Calculated properties

Compound; Symmetry; Theory; Result
InCd2LiSe4; I-42m; GGA-PBEsol; bulk modulus B 41 GPa
HgCa3O; Pm-3m; GGA-PBEsol; E_f -1.46 eV atom⁻¹
Mg2FePN4; Fmm2; MACE-MPA-0 (machine-learned potential); volume 11.4 Å^3/atom
SnAlCuSc; Pmmm; revTPSS; "density of states within about 0.2 eV of the Fermi energy 0.318 states/eV per atom; Fermi-surface average of v_F 7.445 10⁵ m/s"